First-principles data

When Hg3 Mg8 Mo1 S12 (P1) is calculated with r²SCAN, the net moment is 0.00 μB/atom. When AlGeSe (R-3m) is calculated with r2SCAN+D4, the net moment is 0.00 μB/atom. When Bi1 Ca8 O38 Ta11 (P2) is calculated with r2SCANh, the net moment is 0.00 μB/atom. When Ca1 Co2 Ge2 (I4/mmm) is calculated with r²SCAN (remark: the magnetic order is undecided), the net moment is 0.00 μB/atom. We ran r2SCAN+rVV10 on Ag3 S4 Ta1 (P-43m) and found that its net moment is 0.00 μB/atom. When Bi1 La4 Te3 (I4/mmm) is calculated with r2SCAN+rVV10, the net moment is 0.00 μB/atom. When molybdenum tetraphosphide (C2/c) is calculated with GGA-PBEsol, the net moment is 0.00 μB/atom. We ran r2SCAN+rVV10 on Na6 O24 P4 Si2 Zn1 Zr3 (P1) and found that its net moment is 0.00 μB/atom. When Co3 Os4 (R-3m) is calculated with r²SCAN, the net moment is 0.00 μB/atom. We ran r²SCAN on Fe1 S24 Sc24 Se23 (P1) and found that its net moment is 0.03 μB/atom. When chromium monoxide (Pmmn) is calculated with r2SCAN+U, the net moment is 0.00 μB/atom. When Ge2 Ni3 Y1 (C2/m) is calculated with r²SCAN (remark: the magnetic order is undecided), the net moment is 0.06 μB/atom. We ran r²SCAN on Sc3Mg4Al (Immm) and found that its net moment is 0.00 μB/atom. When Hf2 Mn12 P7 (P-6) is calculated with r²SCAN (remark: the magnetic order is undecided), the net moment is 0.00 μB/atom. We ran r²SCAN on Sr3AlSbO7 (I4mm) and found that its net moment is 0.00 μB/atom. We ran r2SCAN+rVV10 on zirconium monoboride (R-3m) and found that its net moment is 0.00 μB/atom. We ran r²SCAN on Pd3 Pt2 Sb1 (Cmmm) and found that its net moment is 0.00 μB/atom. When strontium orthostannate (Cmce) is calculated with r²SCAN, the net moment is 0.00 μB/atom. When cadmium phosphorus triselenide (R-3) is calculated with HSE06+D3, the net moment is 0.00 μB/atom. When Sc1 Sn1 Zr1 (P6_3/mmc) is calculated with r²SCAN (remark: the magnetic order is undecided), the net moment is 0.20 μB/atom. We ran r2SCAN+rVV10 on Ge1 Hg2 Te4 (I-4) and found that its net moment is 0.00 μB/atom. We ran r²SCAN on La28FePd11 (Cm) and found that its net moment is 0.00 μB/atom. We ran r2SCAN+rVV10 on Ga1 Pd1 Sr2 (Amm2) and found that its net moment is 0.00 μB/atom. When Re1 Sc1 Si1 (Pnma) is calculated with r²SCAN, the net moment is 0.00 μB/atom.